DFT results

According to HSE06, wurtzite Ga0.75Sc0.25N with La on 8.33% of the cation sites (stress-free, one quasi-random Ga32Sc12La4N48 cell) (remark: not checked against measurements) has a kt2 (electromechanical coupling) of 9.6 %.
According to PBEsol + defect scattering theory, Ar replacing Si in MoSi2 [I4/mmm] (remark: not checked against measurements; only the initial slope, as a whole at.% may add far less; may not be converged with the cell's size) has a direction-averaged residual resistivity per atomic percent in the dilute limit of 181 μΩ cm per at.%.
At the LDA level, 2D GeSe (monolayer, SnS prototype) (in a form with the polar displacement along the diagonal, on its own relaxed lattice) (remark: not checked against measurements) shows a relative energy (polar phase set to zero) of 5.93 meV per 4-atom cell.
At the ωB97M-V/C-PCM//B3LYP-D4 level, the Si–N bond-breaking reaction between H3PO4 and Si(NHSiH3)3-NH2 (silicon nitride in the cluster approximation) under aqueous conditions (3 further explicit waters, etchant at 1 mol/L, associative path) (remark: this method missed its lab check) shows a product-complex free energy at 25 °C, referenced to the free reactants of -71.7 kJ/mol.
At the optB88-vdW//rev-vdW-DF2 level, HCOOH adsorbed on the Ir (111) facet (remark: the same calculation in rev-vdW-DF2 missed its lab check) shows an adsorbate binding energy (negative = attractive) of -0.75 eV and a ΔEf (vs. H2O(g), CH4(g), H2(g)) of 1.15 eV.
According to ωB97M-V//r²SCAN+rVV10, aniline adsorbed on bare Ge(100), with buckled dimers (p(2×2)) (coverage 0.78 per nm², intact) (remark: the same calculation in r2SCAN+rVV10 missed its lab check) has an electronic adsorption energy ΔE_ads, exothermic negative of -1.45 eV.
According to ωB97M-V/SMD//B3LYP-D4, HF + GeH3(OH) → H2O + GeH3F (in water) (undissociated molecules at 1 mol/L in pure water, no explicit solvent) (remark: checked against only a few measurements; the continuum hydrates HF too weakly) has a free-energy change ΔG from reactants to products at 25 °C of -31.8 kJ/mol and a ΔE_rxn (electronic) of -41.0 kJ/mol.
According to r2SCAN, interstitial C next to interstitial C in C [Fd-3m] (charge +1, C2h symmetry, local vibrational mode: the 5th highest of 5 found about its light atoms) (remark: the defect has a further local mode, which wasn't calculated) has a change in harmonic wavenumber when both of the defect's carbon-12 atoms are replaced by carbon-13 of -11.8 1/cm.